Simulation summary

At the r2SCAN+rVV10 level, a free-standing (100) film of 6 cation layers cut from monoclinic (P21/c) Hf0.5Zr0.5O2 (Hf and Zr in alternate planes, with 2 H2O taken up on each face per 27 Å² cell) (remark: this method missed its lab check) shows a surface energy (mean of both faces, relative to the crystal and free H2O at 0 K) of -0.10 J/m² and an energy change from the bare film (per H2O taken up, negative if favorable) of -1.849 eV.

At the PBEsol on r2SCAN+rVV10 geometries level, an isolated TiO2(112) slab of 8 cation layers cleaved from bulk anatase (I41/amd) (bare) (remark: not checked against measurements) shows a surface energy (mean of both faces) of 0.88 J/m² and a magnitude of the difference between its faces' vacuum levels of 0.02 eV.

According to r2SCAN on r2SCAN+rVV10 geometries, an unsupported (001) nanosheet comprising 6 cationic layers of antipolar Pbca-HfO2 (indexed on a 10.0 × 5.2 × 5.0 Å cell, with 2 HF taken up on each face per 52 Å² cell) (remark: not checked against measurements) has a surface energy (mean of both faces, relative to the crystal and free HF at 0 K) of 0.36 J/m², an energy relative to the bulk monoclinic (P21/c) phase and free HF at 0 K of 141.6 meV per cation, an energy of the crystal that it was cut from relative to the bulk monoclinic (P21/c) phase of 44.1 meV per cation and an energy change from the bare film (per HF taken up, negative if favorable) of -2.541 eV.

At the LDA on r2SCAN+rVV10 geometries level, a wurtzite GaN (10-10) slab model (space group P63mc, 6 cation layers, no substrate) (bare) (remark: not checked against measurements) shows a surface energy (mean of both faces) of 1.92 J/m², an energy relative to the bulk wurtzite (P63mc) phase of 329.2 meV per cation and a magnitude of the difference between its faces' vacuum levels of 0.00 eV.

According to HSE06 on r2SCAN+rVV10 geometries, an m-ZrO2 (011) slab in vacuum (P21/c, 3 cation layers) (bare) (remark: not checked against measurements) has a surface energy (mean of both faces) of 1.56 J/m², an energy relative to the bulk monoclinic (P21/c) phase of 1232.9 meV per cation and a magnitude of the difference between its faces' vacuum levels of 0.70 eV.

According to r2SCAN+rVV10//rev-vdW-DF2, orthorhombic Ni2Si(001) (Pnma) (outer planes as cut: Si/Ni/Ni/Si at depths of 0.0/0.6/1.3/1.9 Å, axes: 5.0 × 3.7 × 7.0 Å) (remark: not checked against measurements) has a surface energy (at mid-range chemical potentials) of 2.57 J/m².

At the r2SCAN+rVV10 level, a free-standing (01-11) film of 6 cation layers cut from hexagonal (P-3m1) La2O3 (indexed on a 3.9 × 3.9 × 6.1 Å cell, 2×1 cell, with 1 × (O replaced by 2 F) on each face per 55 Å² cell) (remark: not checked against measurements) shows a surface energy (mean of both faces, relative to the crystal and free HF and H2O at 0 K) of -0.02 J/m², an energy relative to the bulk hexagonal (P-3m1) phase and free HF and H2O at 0 K of -5.3 meV per cation, an energy change from the bare film (per O replaced by 2 F, taking up HF and giving off H2O, negative if favorable) of -3.248 eV, a magnitude of the difference between its faces' vacuum levels of 0.00 eV and a change in ionisation energy from the bare film (from the bulk band edge, mean of both faces) of 0.68 eV.

At the r2SCAN on r2SCAN+rVV10 geometries level, a free-standing α-Al2O3(10-10) thin film (corundum, R-3c, 12 cation layers) (indexed on a 4.8 × 4.8 × 13.0 Å cell, with 3 × (O replaced by NH) on each face per 62 Å² cell) (remark: not checked against measurements) shows a surface energy (mean of both faces, relative to the crystal and free NH3 and H2O at 0 K) of 2.87 J/m², an energy relative to the bulk α (corundum, R-3c) phase and free NH3 and H2O at 0 K of 459.4 meV per cation and an energy change from the bare film (per O replaced by NH, taking up NH3 and giving off H2O, negative if favorable) of 0.601 eV.

At the LDA on r2SCAN+rVV10 geometries level, a free-standing α-Ga2O3(0001) thin film (corundum, R-3c, 6 cation layers) (indexed on a 5.0 × 5.0 × 13.4 Å cell, with 1 HF taken up on each face per 22 Å² cell) (remark: not checked against measurements) shows a surface energy (mean of both faces, relative to the crystal and free HF at 0 K) of 0.14 J/m², an energy relative to the bulk β (C2/m) phase and free HF at 0 K of 24.5 meV per cation, an energy of the crystal that it was cut from relative to the bulk β (C2/m) phase of -6.1 meV per cation and an energy change from the bare film (per HF taken up, negative if favorable) of -1.558 eV.

According to optB88-vdW//rev-vdW-DF2, tetragonal Al2Cu(310) (I4/mcm) (outer planes as cut: Cu2/Al/Al/Al at depths of 0.0/0.3/0.4/1.6 Å, axes: 6.0 × 6.0 × 4.9 Å) (remark: not checked against measurements) has a surface energy (at mid-range chemical potentials) of 1.50 J/m².

According to PBEsol on r2SCAN+rVV10 geometries, a (110)-cut slab of B1-MgO (Fm-3m) with 5 cationic layers and vacuum on both sides (bare) (remark: not checked against measurements) has a surface energy (mean of both faces) of 2.38 J/m², an energy relative to the bulk rock salt (Fm-3m) phase of 737.6 meV per cation and a magnitude of the difference between its faces' vacuum levels of 0.00 eV.